low-density amorphous InGaZnO4 (5.24 g/cm³), O atom (neighbours Zn at 1.92 Å (which has 4 O), In at 2.16 Å (5 O), In at 2.38 Å (4 O), In at 2.41 Å (6 O); 2.63 Å from the defect) at an O vacancy holding one H (charge 0; as H on metal; the missing O was bonded to 2 In and 2 Zn; nearest metals In at 2.1 Å, Zn at 2.4 Å, In at 2.4 Å, Zn at 2.6 Å and Ga at 4.1 Å) by LAK on r2SCAN geometries (remark: a learned potential made the glass; this form is never the stable one in HSE06) -> net s spin on the atom (in its PAW sphere) 0.006 electrons, net p spin on the atom (in its PAW sphere) 0.060 electrons